Computed values

Q: What does B3LYP-D4/C-PCM give for the SnO2 model cluster Sn(OH)3-OSn(OH)3 at the second transition state of its tin–oxygen bond scission by H3PO4 in aqueous medium (no further explicit waters, etchant at 1 mol/L, a path on which the metal first binds the new group; at this point: Sn-O forms and H transfer)?
A: The distance between the central Sn and the leaving O is 2.154 Å, the absolute value of the imaginary frequency is 103 cm-1, the r(Sn–O, forming) is 2.665 Å and the angle between the incoming and leaving groups at the reaction center is 65 deg.

Task: estimate the B3LYP-D4/C-PCM result for the first intermediate in the aqueous cleavage of the Sn-O bond of SnF3-OSi(OH)3 (a cluster model of a silicate of Sn) by H2O2 (keeping its O-O bond) (3 further explicit waters, etchant at 1 mol/L, a path on which the metal first binds the new group; at this point: with the bond whole and a new group other than water on the metal).
Answer: distance between the central Sn and the leaving O 1.995 Å

Q: What does B3LYP-D4/C-PCM give for the intermediate species in Sn–O bond rupture via HCl attack on Sn(OH)-OSnOH (a molecular model of SnO) in aqueous medium (3 further explicit waters, etchant at 1 mol/L, its parts already together, a path on which the metal first binds the new group; at this point: with the bond whole and a new group other than water on the metal)?
A: The distance between the central Sn and the leaving O is 2.198 Å, the new Sn–Cl bond length is 2.584 Å and the angle subtended at the central atom by the added group and the leaving group is 90 deg.

Q: What does B3LYP-D4/C-PCM give for the first transition state in the aqueous cleavage of the Sn-O bond of Sn(OH)3-OSn(OH)3 (a cluster model of SnO2) by NH2OH (by its O) (3 further explicit waters, etchant at 1 mol/L, a path on which the metal first binds the new group; at this point: Sn-O forms and H transfer)?
A: The distance between the central Sn and the leaving O is 2.099 Å, the absolute value of the imaginary frequency is 79 cm-1, the r(Sn–O, forming) is 3.058 Å and the angle between the incoming and leaving groups at the reaction center is 74 deg.